DFT results

crystal & symmetry & theory & result \\
\hline
ordered MnIn0.5Ga0.5O3 & R3, No. 146 & r²SCAN+U & elastic constant (C11) 325 GPa; elastic constant (C12) 158 GPa; elastic constant (C13) 122 GPa; elastic constant (C33) 270 GPa; elastic constant (C44) 72.1 GPa; elastic constant (C14) 11.2 GPa \\
SrEuAg2Sb2 & P-3m1 & r²SCAN+rVV10 & field gradient Vzz (Sr) -0.05 ×10²¹ V/m²; field gradient's asymmetry (Sr) 0.00; quadrupole coupling size (Sr) 0.401 MHz; highest NQR line (Sr) 0.067 MHz; field gradient Vzz (Eu) 1.17 ×10²¹ V/m²; field gradient's asymmetry (Eu) 0.00 \\
Fr2KRuF6 & Fm-3m & DFT-r2SCAN & formation energy -2.63 eV per atom \\
Np2PbRb2Se6 & C2/m, No. 12 & r²SCAN+rVV10 & electrons per atom (filled shells, Np 5f) 3.9; band centre from the valence band top (filled shells, Np 5f) -0.83 eV; electrons per atom (filled shells, Se 4p) 4.6; band centre from the valence band top (filled shells, Se 4p) -1.75 eV \\
WNi12Al3 & P4/mmm & DFT-r2SCAN & states at Fermi level with spin-orbit coupling 0.36 per eV per atom; cohesive energy with spin-orbit coupling 4.91 eV/atom \\
CaGa2Pt4 & P42/mnm, No. 136 & DFT-r2SCAN & resistivity times mean free path along worst axis 22.9 ×10⁻¹⁶ Ω m² \\
Ag6Ga8Zn & R-3, No. 148 & DFT-r2SCAN & electrons per atom (filled shells, Ga 4p) 2.2; band centre from the Fermi level (filled shells, Ga 4p) -3.85 eV \\
Br5Sn2Tl & I4/mcm, No. 140 & r²SCAN+rVV10 & bulk modulus 19 GPa \\
AtCs3O4 & Imm2, No. 44 & r²SCAN+rVV10 shifted to the HSE06 gap & onset of direct absorption at 1 per μm 3.31 eV; theoretical onset above band gap 0.15 eV; onset of direct absorption at 10 per μm 4.09 eV; direct absorption at 589 nm 0.00 per μm; efficiency of an ideal solar cell 0.5 μm thick by direct absorption 2.2 % \\
F6Li2MnPb & R3, No. 146 & r²SCAN+U & electron mass (in the ab plane) 1.1 m_e; electron mass (along c) 0.56 m_e \\
P2Pt7Sn2Y & I4/mmm, No. 139 & DFT-r2SCAN & unscreened plasma energy of free electrons 4.11 eV; least unscreened plasma energy over polarisations 3.52 eV; lowest plasmon 14.24 eV; sunlight absorbed by an opaque piece 40 %; daylight through a 10 nm film 17 %; width of hyperbolic range 0.00 eV \\
AgTe6Ti3 & R-3, No. 148 & r²SCAN+rVV10 & magnetic moment 0.00 μB per atom \\
Nb2Se2Te4V & P3m1, No. 156 & r²SCAN+rVV10 & volume 25.9 Å³ per atom \\
La12Rh6Sn & Im-3, No. 204 & DFT-r2SCAN & reflectance (450 nm) 50 %; reflectance (550 nm) 50 %; reflectance (633 nm) 55 %; reflectance (650 nm) 56 % \\
Mn4Pd3Au8 & P4/mmm & DFT-r2SCAN & volume 16.9 Å³ per atom \\
LaSb3Zn3 & P63/mmc, No. 194 & r²SCAN+rVV10 & electron mass (in the ab plane) 0.42 m_e; electron mass (along c) 1.1 m_e \\